{"compound": "Li1 Na3 Nb4 O12", "space_group": "R3̄", "method": "DFT-PBEsol", "net moment [μB per atom]": 0.00}
{"compound": "Sc2 Se2 Te1", "space_group": "Immm", "method": "r2SCAN+rVV10", "net moment [μB per atom]": 0.00}
{"compound": "Nb1 O6 Ru2", "space_group": "P4̄2₁m", "method": "DFT (r2SCAN)", "net moment [μB per atom]": 0.00}
{"compound": "Co1 Ga1 Nb4", "space_group": "P4/nbm", "method": "DFT (r2SCAN)", "remark": "the magnetic order is undecided", "net moment [μB per atom]": 0.17}